| formula | case | theory | remark | ²⁷Al isotropic hyperfine coupling constant [MHz] | b(²⁷Al) = (A∥ − A_iso)/2 [MHz] |
|---|---|---|---|---|---|
| AlN | nearest-neighbor Zn_Al–Ca_Al pair, charge +1, spin 3/2, about Cs symmetry, nucleus: Al with 4 N at 1.86 to 1.90 Å, 1.9 Å from the atom with the most spin, mean of 2 alike, the higher in isotropic coupling's size of 2 such | HSE06 hybrid DFT | a state with opposed spins is lower; the ground state is unsure; the isotropic part lacks core polarization | -9.35 | 0.30 |
| alpha-Al2O3 | nearest-neighbor V_O–Hf_Al pair, charge 0, spin 1/2, about C1 symmetry, nucleus: Al with 5 O at 1.81 to 2.02 Å, 2.69 Å from the atom with the most spin | r2SCAN on HSE06 geometries | the isotropic part lacks core polarization | 208 | 15.8 |